## monoclinic ZrO₂ (P2₁/c), Zrᵢ, total magnetization (μB): 1 for q = +1, 0 for q = 0
r2SCAN results
total mass-weighted distortion ΔQ (+1/0): 1.69 amu^½ Å
maximum displacement of any atom between the q = +1 and q = 0 geometries: 0.13 Å

## In3AlAs4 (P-43m), Au on Al's site, an ordered alloy
HSE06 results
remark: spin-orbit coupling matters here, and is left out; less sure for a partly filled d or f shell; a charge may not be stable
(-/2-) defect level above the top of the valence band: 0.79 eV
(-/2-) defect level below the bottom of the conduction band: 0.25 eV

## TaN (P-6m2), brittle cleavage on a (10-10) plane containing an interstitial boron layer, WC-type structure, 2.95 B per nm² or 1 per 4 primitive surface cells, neutral cell, cleaved between planes 1.70 Å apart, N-terminated on one side and Ta-terminated on the other
r2SCAN+rVV10 on r2SCAN geometries results
remark: not checked against measurements; r2SCAN probably overstates the clean faces' magnetism; the clean faces are a reconstruction, which may need heat to form
segregation energy per B atom from the bulk to the relaxed fracture surface (negative for an embrittler): -3.05 eV
change in relaxed work of separation ΔW_sep/W_sep,0 relative to the pure crystal: -29.2 %
relaxed work of separation W_sep (both surfaces combined): 3.49 J/m2

## 4H-SiC, Sc_Si–Va_Si pair, on a hexagonal Si lattice site and a quasi-cubic Si lattice site, respectively, total spin moment 3 μB in the -2 charge state and 2 μB in the -3 charge state
HISS results
remark: the same atoms are lower as another defect; the spin is unsure; the pair isn't bound at some charges; such values missed their lab check
reorganisation energy λ for q = -2, starting at the q = -3 equilibrium geometry: 0.47 eV
Huang–Rhys factor in charge state -2, starting from the geometry of charge state -3: 12
effective vibrational energy ħΩ of the charge -2 state along the -2/-3 configuration coordinate: 33 meV
reorganisation energy λ for q = -3, starting at the q = -2 equilibrium geometry: 0.49 eV
Huang–Rhys factor in charge state -3, starting from the geometry of charge state -2: 12
effective vibrational energy ħΩ of the charge -3 state along the -2/-3 configuration coordinate: 35 meV

## Hf on Si's site near the interface of pseudomorphic Si0.75Ge0.25 on Si(001), 2.0 Å on the Si side of interface 1, site bonded to 4 Si atoms
HISS results
remark: one site in one model; one charge is only metastable; includes a wider rearrangement of the stack
Fermi level position above the Si₀.₇₅Ge₀.₂₅ VBM where the stable charge state changes between +2 and 0: -0.31 eV

## amorphous indium gallium zinc oxide with an atomic ratio of In:Ga:Zn = 1:1:2, O atom (bonded to 1 Ga and 2 Zn; 3.93 Å from the defect) at interstitial H (charge +1; as a hydroxyl; nearest metals Ga at 2.4 Å, Zn at 2.5 Å, Ga at 2.7 Å, Zn at 2.8 Å and In at 2.9 Å)
HSE06 on r2SCAN geometries results
remark: such values missed their lab check; a learned potential made the glass
C_Q (e²qQ/h) of ¹⁷O: 5.60 MHz

## titanium adatom on molybdenum (211)
r2SCAN+rVV10 results
remark: this method missed its lab check on barriers; the program warned about an electronic state; the slab's magnetism may be an artefact
adatom–surface atom exchange barrier, Eex: 1.423 eV

## h-BN-like ZnS with 4.17% Ca substitution on the cation sublattice, layers constrained to be planar, 0 GPa, Zn₄₆Ca₂S₄₈ quasirandom supercell, single configuration
LDA results
remark: not checked against measurements
a: 3.928 Å
c lattice parameter: 5.626 Å